{"compound": "L21 AlFe2V", "system": "-4.5% strain applied along the [001] axis", "method": "PET-OMat-S (machine-learned potential)", "lowest ω_opt(Γ) (< 0 if imaginary) [cm⁻¹]": 238.3}
{"compound": "cubic CsO4Cl", "space_group": "F-43m", "method": "PBEsol+D3(BJ)", "lowest ω_opt(Γ) (< 0 if imaginary) [cm⁻¹]": 79.34}
{"compound": "PbSi11", "space_group": "Cm", "method": "GFN1-xTB (tight binding)", "lowest ω_opt(Γ) (< 0 if imaginary) [cm⁻¹]": 37.60}
{"compound": "Co3O4 (cobalt(II,III) oxide)", "space_group": "Fd-3m", "system": "+4.5% equibiaxial strain in (001), other strain components zero", "method": "CHGNet 0.3.0 (machine-learned potential)", "lowest ω_opt(Γ) (< 0 if imaginary) [cm⁻¹]": 75.34}
{"compound": "OsCa2H6", "space_group": "Fm-3m", "system": "(110)-plane biaxial strain: -1%", "method": "MACE-MPA-0 (machine-learned potential)", "lowest ω_opt(Γ) (< 0 if imaginary) [cm⁻¹]": 141.0}
{"compound": "BiAuHg2", "space_group": "F-43m", "method": "GGA-PBE", "lowest ω_opt(Γ) (< 0 if imaginary) [cm⁻¹]": 39.86}
{"compound": "alpha-tantalum hemicarbide", "space_group": "P-3m1", "system": "(0001)-plane biaxial strain: -1.2%", "method": "PET-MAD-S 1.6 (machine-learned potential)", "lowest ω_opt(Γ) (< 0 if imaginary) [cm⁻¹]": 112.7}
{"compound": "TiSiC2", "space_group": "P63mc", "system": "(11-20)-plane biaxial strain: -1.6%", "method": "GGA-PBE", "lowest ω_opt(Γ) (< 0 if imaginary) [cm⁻¹]": 79.27}
{"compound": "MoSnN2Br2", "space_group": "P-6m2", "method": "MACE-MPA-0 (machine-learned potential)", "lowest ω_opt(Γ) (< 0 if imaginary) [cm⁻¹]": -287.0}
{"compound": "cubic potassium antimonide", "space_group": "Fm-3m", "system": "at 2 GPa", "method": "GGA-PBE", "lowest ω_opt(Γ) (< 0 if imaginary) [cm⁻¹]": 75.55}
{"compound": "NbPbSr2O6", "space_group": "Fm-3m", "method": "SevenNet-l3i5 (machine-learned potential)", "lowest ω_opt(Γ) (< 0 if imaginary) [cm⁻¹]": -194.2}
{"compound": "Ga2InGdO6", "space_group": "Cm", "method": "SevenNet-l3i5 (machine-learned potential)", "lowest ω_opt(Γ) (< 0 if imaginary) [cm⁻¹]": 62.83}